{"formula": "olivine cadmium orthogermanate", "xc": "DFT-r2SCAN", "hole mass (along b) [m_e]": 1.1, "hole mass (along c) [m_e]": 4.2, "hole mass (along a) [m_e]": 7.4}
{"formula": "BaZrF6", "sg": "R-3", "xc": "DFT-r2SCAN", "hole mass (in the ab plane) [m_e]": 8.4, "hole mass (along c) [m_e]": 24}